Simulation summary

ordered In0.5Al0.5P (space group P-4m2), W_In defect by r2SCAN → QTAIM charge of the W atom with the defect in the +2 charge state 1.25 e, QTAIM charge of the W atom with the defect in the +1 charge state 1.17 e